First-principles data

Calculations on MoO2Cl2 adsorbed on a full inhibitor layer of acetylacetone (enol) (bound by Hacac → C5H7O2* + ½ H2; 2.5 per nm²), less one molecule per cell, on clean Ru(0001) (slab cell with a surface area of 1.57 nm²) with transition-state theory on optB88-vdW//r2SCAN+rVV10 (remark: not checked against measurements; with estimated vibrations) yield a kB T² d ln k_des/dT for molecular desorption at 400 °C of 2.11 eV, a 250 °C rate constant for desorption as the intact molecule, as log10(k/s⁻¹) of -3.0, a 400 °C rate constant for desorption as the intact molecule, as log10(k/s⁻¹) of 1.6 and a 550 °C rate constant for desorption as the intact molecule, as log10(k/s⁻¹) of 4.5.
With transition-state theory on HSE06-D3(BJ)//r2SCAN+rVV10, we obtain for tetrakis(tert-butoxo)hafnium adsorbed on OH/NH-covered β-Si3N4(0001), with 6.0 OH nm⁻² and 6.0 NH nm⁻² (slab cell with a surface area of 1.50 nm²) (remark: not checked against measurements; the slab has a lower form) a kB T² d ln k_des/dT for molecular desorption at 250 °C of 0.99 eV, a 150 °C rate constant for desorption as the intact molecule, as log10(k/s⁻¹) of 9.6 and a 250 °C rate constant for desorption as the intact molecule, as log10(k/s⁻¹) of 11.8.
With transition-state theory on ωB97M-V//r2SCAN+rVV10, we obtain for H2O adsorbed on a full inhibitor layer of 3-hexyne (bound by hexyne + H* → C6H11*; 3.0 per nm²) on hydroxylated m-ZrO2(-111) surface (4.5 bridging OH/nm²) (slab cell with a surface area of 1.33 nm²) (remark: r2SCAN+rVV10 missed its lab check on layers' densities and losses) a kB T² d ln k_des/dT for molecular desorption at 250 °C of 1.13 eV, a 150 °C rate constant for desorption as the intact molecule, as log10(k/s⁻¹) of 3.4, a 250 °C rate constant for desorption as the intact molecule, as log10(k/s⁻¹) of 6.0, a 350 °C rate constant for desorption as the intact molecule, as log10(k/s⁻¹) of 7.7 and a 450 °C rate constant for desorption as the intact molecule, as log10(k/s⁻¹) of 9.0.
Calculations on (dimethylamino)trimethylsilane adsorbed on amorphous Si2N2O surface model with NH2, OH and NH groups at respective areal densities of 1.7, 3.4 and 3.4 nm⁻² (slab cell with a surface area of 1.18 nm²) with transition-state theory on optB88-vdW//r2SCAN+rVV10 (remark: not checked against measurements; one patch of a glass that a learned potential made; the slab has a lower form) yield a kB T² d ln k_des/dT for molecular desorption at 250 °C of 0.84 eV, a 150 °C rate constant for desorption as the intact molecule, as log10(k/s⁻¹) of 8.1, a 250 °C rate constant for desorption as the intact molecule, as log10(k/s⁻¹) of 10.0, a 350 °C rate constant for desorption as the intact molecule, as log10(k/s⁻¹) of 11.3 and a 450 °C rate constant for desorption as the intact molecule, as log10(k/s⁻¹) of 12.2.
With transition-state theory on rev-vdW-DF2//r2SCAN+rVV10, we obtain for tetrakis(ethylmethylamido)hafnium adsorbed on clean Mo(110) (slab cell with a surface area of 1.12 nm²) (remark: this method missed its lab check on desorption; crowded by its periodic images) a kB T² d ln k_des/dT for molecular desorption at 250 °C of 3.18 eV, a 150 °C rate constant for desorption as the intact molecule, as log10(k/s⁻¹) of -14.9, a 250 °C rate constant for desorption as the intact molecule, as log10(k/s⁻¹) of -7.6, a 350 °C rate constant for desorption as the intact molecule, as log10(k/s⁻¹) of -2.7 and a 450 °C rate constant for desorption as the intact molecule, as log10(k/s⁻¹) of 0.8.
Calculations on MoCl5 adsorbed on a full inhibitor layer of trimethoxy(propyl)silane (bound by Si(nPr)(OMe)3 → SiC6H15O3* + ½ H2; 1.8 per nm²), less one molecule per cell, on clean Pt(111) (slab cell with a surface area of 1.67 nm²) with transition-state theory on rev-vdW-DF2//r2SCAN+rVV10 (remark: not checked against measurements; its electronic state is in doubt; with estimated vibrations) yield a kB T² d ln k_des/dT for molecular desorption at 400 °C of 2.92 eV, a 250 °C rate constant for desorption as the intact molecule, as log10(k/s⁻¹) of -10.0, a 400 °C rate constant for desorption as the intact molecule, as log10(k/s⁻¹) of -3.7 and a 550 °C rate constant for desorption as the intact molecule, as log10(k/s⁻¹) of 0.3.
Calculations on bis(ethylcyclopentadienyl)ruthenium adsorbed on a full inhibitor layer of 3-hexyne (bound by hexyne → C6H9* + ½ H2; 3.4 per nm²) on bare W(110) (1.48 nm² cell) with transition-state theory on r2SCAN+rVV10 (remark: not checked against measurements; with estimated vibrations) yield a kB T² d ln k_des/dT for molecular desorption at 250 °C of 0.64 eV, a log10 of the pre-exponential for desorption of the adsorbed molecule without reaction, in s⁻¹, at 250 °C of 18.2, a 150 °C rate constant for desorption as the intact molecule, as log10(k/s⁻¹) of 10.6, a 250 °C rate constant for desorption as the intact molecule, as log10(k/s⁻¹) of 12.1 and a 350 °C rate constant for desorption as the intact molecule, as log10(k/s⁻¹) of 13.0.
Calculations on MoO2Cl2 adsorbed on a full inhibitor layer of aniline (bound by aniline → C6H6N* + ½ H2; 2.0 per nm²), less one molecule per cell, on clean Co(0001) (slab cell with a surface area of 1.47 nm²) with transition-state theory on rev-vdW-DF2//r2SCAN+rVV10 (remark: not checked against measurements; with estimated vibrations) yield a kB T² d ln k_des/dT for molecular desorption at 400 °C of 2.53 eV, a 250 °C rate constant for desorption as the intact molecule, as log10(k/s⁻¹) of -7.2, a 400 °C rate constant for desorption as the intact molecule, as log10(k/s⁻¹) of -1.7 and a 550 °C rate constant for desorption as the intact molecule, as log10(k/s⁻¹) of 1.7.
With transition-state theory on HSE06-D3(BJ)//r2SCAN+rVV10, we obtain for HfCl4 adsorbed on bare a-Al2O3 (slab cell with a surface area of 1.11 nm²) (remark: not checked against measurements; one patch of a glass that a learned potential made) a kB T² d ln k_des/dT for molecular desorption at 250 °C of 3.14 eV, a 150 °C rate constant for desorption as the intact molecule, as log10(k/s⁻¹) of -19.7, a 250 °C rate constant for desorption as the intact molecule, as log10(k/s⁻¹) of -12.5, a 350 °C rate constant for desorption as the intact molecule, as log10(k/s⁻¹) of -7.7 and a 450 °C rate constant for desorption as the intact molecule, as log10(k/s⁻¹) of -4.2.
Calculations on acetic acid adsorbed on methylated amorphous SiO2 with 2.8 Si-CH3/nm² and 1.4 OH/nm² (model of SiOCH) (slab cell with a surface area of 1.45 nm²) with transition-state theory on rev-vdW-DF2//r2SCAN+rVV10 (remark: not checked against measurements; a lower, reacted state exists; one patch of a glass that a learned potential made; the slab may have a lower form) yield a kB T² d ln k_des/dT for molecular desorption at 250 °C of 0.69 eV, a 150 °C rate constant for desorption as the intact molecule, as log10(k/s⁻¹) of 8.9, a 250 °C rate constant for desorption as the intact molecule, as log10(k/s⁻¹) of 10.5, a 350 °C rate constant for desorption as the intact molecule, as log10(k/s⁻¹) of 11.5 and a 450 °C rate constant for desorption as the intact molecule, as log10(k/s⁻¹) of 12.3.
Calculations on HfCl4 adsorbed on a full inhibitor layer of aniline (bound by aniline + OH* → C6H6N* + H2O; 4.2 per nm²) on amorphous HfO2 surface bearing 6.7 OH groups per nm² (slab cell with a surface area of 1.19 nm²) with transition-state theory on HSE06-D3(BJ)//r2SCAN+rVV10 (remark: not checked against measurements; one patch of a glass that a learned potential made; with estimated vibrations) yield a kB T² d ln k_des/dT for molecular desorption at 250 °C of 0.71 eV, a 150 °C rate constant for desorption as the intact molecule, as log10(k/s⁻¹) of 10.6 and a 250 °C rate constant for desorption as the intact molecule, as log10(k/s⁻¹) of 12.2.
Calculations on MoF6 adsorbed on a full inhibitor layer of pyridine (bound by pyridine → C5H4N* + ½ H2; 4.5 per nm²) on bare TiN(100) (1.78 nm² cell) with transition-state theory on r2SCAN+rVV10 (remark: not checked against measurements; each molecule is taken to wait as the bound ion; its electronic state is in doubt; the adsorbed precursor is ionized, so this holds only at about one per cell; with estimated vibrations) yield a kB T² d ln k_des/dT for molecular desorption at 400 °C of 2.21 eV, a log10 of the pre-exponential for desorption of the adsorbed molecule without reaction, in s⁻¹, at 400 °C of 15.3, a 250 °C rate constant for desorption as the intact molecule, as log10(k/s⁻¹) of -6.0, a 400 °C rate constant for desorption as the intact molecule, as log10(k/s⁻¹) of -1.2 and a 550 °C rate constant for desorption as the intact molecule, as log10(k/s⁻¹) of 1.8.
Calculations on SiH4 adsorbed on Cl/Si0.5Ge0.5(100)-(2×1) (two Cl per dimer, one on each atom) (slab cell with a surface area of 1.22 nm²) with transition-state theory on HSE06-D3(BJ)//r2SCAN+rVV10 (remark: not checked against measurements; one random arrangement of the alloy) yield a kB T² d ln k_des/dT for molecular desorption at 250 °C of 0.07 eV, a 150 °C rate constant for desorption as the intact molecule, as log10(k/s⁻¹) of 12.2, a 250 °C rate constant for desorption as the intact molecule, as log10(k/s⁻¹) of 12.4, a 350 °C rate constant for desorption as the intact molecule, as log10(k/s⁻¹) of 12.4 and a 450 °C rate constant for desorption as the intact molecule, as log10(k/s⁻¹) of 12.5.
Calculations on RuO4 adsorbed on amorphous Ta2O5 surface bearing 4.7 OH groups per nm² (slab cell with a surface area of 1.27 nm²) with transition-state theory on r2SCAN+rVV10 (remark: not checked against measurements; one patch of a glass that a learned potential made; the slab has a lower form) yield a kB T² d ln k_des/dT for molecular desorption at 250 °C of 0.65 eV, a log10 of the pre-exponential for desorption of the adsorbed molecule without reaction, in s⁻¹, at 250 °C of 15.7, a 150 °C rate constant for desorption as the intact molecule, as log10(k/s⁻¹) of 8.0, a 250 °C rate constant for desorption as the intact molecule, as log10(k/s⁻¹) of 9.5, a 350 °C rate constant for desorption as the intact molecule, as log10(k/s⁻¹) of 10.4 and a 450 °C rate constant for desorption as the intact molecule, as log10(k/s⁻¹) of 11.1.
Calculations on tetrakis(dimethylamido)molybdenum adsorbed on bare C54-phase TiSi2(001) (slab cell with a surface area of 1.57 nm²) with transition-state theory on optB88-vdW//r2SCAN+rVV10 (remark: not checked against measurements; the slab has a lower form) yield a kB T² d ln k_des/dT for molecular desorption at 250 °C of 4.18 eV, a 150 °C rate constant for desorption as the intact molecule, as log10(k/s⁻¹) of -25.7, a 250 °C rate constant for desorption as the intact molecule, as log10(k/s⁻¹) of -16.1, a 350 °C rate constant for desorption as the intact molecule, as log10(k/s⁻¹) of -9.7 and a 450 °C rate constant for desorption as the intact molecule, as log10(k/s⁻¹) of -5.0.
With transition-state theory on rev-vdW-DF2//r2SCAN+rVV10, we obtain for H2O adsorbed on a full inhibitor layer of butanethiol (bound by BuSH + OH* → C4H9S* + H2O; 2.7 per nm²) on amorphous TiO2 with 4.1 OH per nm² (1.46 nm² cell) (remark: r2SCAN+rVV10 missed its lab check on layers' densities and losses; one patch of a glass that a learned potential made) a kB T² d ln k_des/dT for molecular desorption at 250 °C of 0.64 eV, a 150 °C rate constant for desorption as the intact molecule, as log10(k/s⁻¹) of 8.2, a 250 °C rate constant for desorption as the intact molecule, as log10(k/s⁻¹) of 9.7, a 350 °C rate constant for desorption as the intact molecule, as log10(k/s⁻¹) of 10.7 and a 450 °C rate constant for desorption as the intact molecule, as log10(k/s⁻¹) of 11.3.